Task: estimate the r2SCAN meta-GGA result for GaInS₂Te (Imm2).
Answer: formation energy -0.68 eV/atom

Task: estimate the r2SCAN meta-GGA result for NbO₈TiZr₂ (C2/m) (remark: doubtful: it includes the strain energy of another functional's geometry).
Answer: formation energy -3.32 eV/atom

Q: What does GGA-PBEsol give for InB4P5 (Cm)?
A: The formation energy is -0.17 eV/atom.

Q: What does DFT-LDA give for Ge7Si5 (R3) (remark: doubtful: it includes the strain energy of another functional's geometry)?
A: The formation energy is 0.03 eV/atom.

When InSe (phase not stated) is measured, the formation enthalpy is -28 kcal/mol (298 K).
Task: estimate the revTPSS result for InSe (I4/mcm) (remark: doubtful: it includes the strain energy of another functional's geometry).
Answer: formation energy -0.45 eV/atom

Task: estimate the r2SCAN meta-GGA result for ordered InP₀.₂₅As₀.₇₅ (P3m1) (remark: doubtful: it includes the strain energy of another functional's geometry).
Answer: formation energy -0.38 eV/atom

Q: What does BLYP give for Co3NiSi8 (Pm-3m) (remark: doubtful: it includes the strain energy of another functional's geometry)?
A: The formation energy is -0.19 eV/atom.

Q: What does GGA-PBEsol give for ordered Ba₀.₅Sr₀.₅ZrO₃ (Amm2)?
A: The formation energy is -3.39 eV/atom.

Task: estimate the r2SCAN meta-GGA result for GaIMnTe₂ (P2/m).
Answer: formation energy -0.30 eV/atom

Task: estimate the r2SCAN meta-GGA result for ordered CdS₀.₅Te₀.₅ (P3m1) (P3m1 site ordering, fraction of unlike pairs = 38%).
Answer: formation energy -0.63 eV/atom

Task: estimate the GGA-PBEsol result for BiAlO3 (R3m) (remark: doubtful: it includes the strain energy of another functional's geometry).
Answer: formation energy -2.13 eV/atom

Q: What does PET-MAD-S 1.6 (machine-learned potential) give for BeS₄Sr (P2₁/c) (remark: doubtful: it relaxed to a cell whose proportions differ from the given one's by over 8%)?
A: The formation energy is -0.97 eV/atom.

As measured, CSi (phase not stated) has a formation enthalpy of -65.3 kJ/mol, or -0.338 eV/atom (298 K, marked uncertain).
Task: estimate the PBE+D3(BJ) result for wurtzite CSi (B4-type starting model).
Answer: formation energy -0.32 eV/atom

Q: What does DFT-LDA give for Br₄GeSr₄ (P4̄3m)?
A: The formation energy is -1.62 eV/atom.

Task: estimate the optB86b-vdW result for HfZrO4 (P-4m2).
Answer: formation energy -3.73 eV/atom

Experiment gives O8P2Sr3 (R-3m) a formation enthalpy of -4129 kJ/mol (298 K).
Task: estimate the GGA-PBEsol result for α-O₈P₂Sr₃ (R3̄m).
Answer: formation energy -3.01 eV/atom